Computed values

Calculations on the (0 0 1) SnGeO4 surface (P-421m) (12.2-Å-thick slab) with rigid-ion Morse (force field) yield a surface energy per unit area of 2.82 J/m². With DFT-LDA, we obtain for Ta substituting for Zr in HfZrMo4 (F-43m) (substitution level 1/4) (remark: doubtful: it includes the strain energy of another functional's geometry) an energy of substitution of 0.55 eV. With optB86b-vdW, we obtain for the neutral As vacancy in cubic boron arsenide (F-43m) (32 atoms per supercell) a total spin magnetic moment of the cell of 0.994 μ_B and a largest on-site spin moment of 0.097 μ_B. With PW91, we obtain for a (11-20)-cut slab of magnesium telluride (~9 Å thick, outermost Te replaced by S) a CBM depth below vacuum of 3.22 eV.